Simulation summary

r2SCAN+rVV10 predicts that ReNBr3 (P-1) has a cell volume per atom of 26.7 Å^3/atom.
r²SCAN predicts that Mn₅Nb₂O₁₂ (R3̄, #148) has a total magnetic moment per atom of 0.47 μB per atom.
PBE gives Ce₂Pt₈Zn₉ (R3̄m, #166) a total magnetic moment per atom of 0.00 μB per atom.
a fit to the RPA's screening (on r2SCAN's bands) gives Cs₂KP (Pmmn, #59) a range-separation parameter μ of 1.10 Å⁻¹.
r²SCAN predicts that GdCo3Ga2 (P6/mmm) (remark: the magnetic order is undecided) has a largest atomic magnetic moment of 7.22 μB, a saturation magnetization of 0.51 T, an absolute DOS spin polarization at EF of 31 % and an energy by which FM order is favored over the best competing order of -42 meV per magnetic atom.
r2SCAN+U predicts that K₂CoF₆ (Fm3̄m, #225) has a ρ_calc of 3.18 g cm⁻³ and a formation energy ΔEcp relative to the most competing phases of -77 meV/atom.
r²SCAN gives Li₂AlRhS₄ (P3̄m1, #164) a total magnetic moment per atom of 0.00 μB per atom.
r²SCAN predicts that HoNiIn (P6̄2m, #189) (remark: 4f moments left out) has a total magnetic moment per atom of 0.00 μB per atom.
PBE predicts that La₃Au₃Sb₄ (I4̄3d, #220) (compare: mixture) has an equilibrium volume V0 (GGA-PBE) of 26.84 Å^3/atom and a GGA-PBE formation energy E_form of -0.963 eV atom⁻¹.
r2SCAN+U predicts that Cu3Co3O8 (R-3m) has a total magnetic moment per atom of 0.00 μB per atom.
HSE06 gives BiPdO₂Br (I4mm, #107) a theoretical smallest direct gap of 1.73 eV.
r2SCAN+U predicts that Ruddlesden–Popper Sr₃V₂O₇ (remark: the magnetic order is undecided) has a largest atomic magnetic moment of 0.75 μB and a saturation magnetization of 0.00 T.
r2SCAN+rVV10 predicts that ErPdSb (P6₃mc, #186) has a −ΔE_rxn for N₂ uptake of 2.86 eV per molecule.
the RPA on formation and cohesion (on PBEsol's orbitals) gives half-Heusler ScPtBi a ΔEf^RPA of -1.01 eV atom⁻¹.
r²SCAN predicts that NiMnF₆ (R3̄, #148) has a largest atomic magnetic moment of 2.51 μB, a saturation magnetization of 0.64 T and an energy by which FM order is favored over the best competing order of 1 meV per magnetic atom. When it is measured, the saturation moment per atom is 0.569 μB (LiSbF6 type, 4.2 K, magnetization vs 1/H).
r²SCAN gives U₄BC₃ (C2/m, #12) a largest atomic magnetic moment of 1.47 μB, a saturation magnetization of 0.00 T, an absolute DOS spin polarization at EF of 0.0 % and an energy by which FM order is favored over the best competing order of -5 meV per magnetic atom.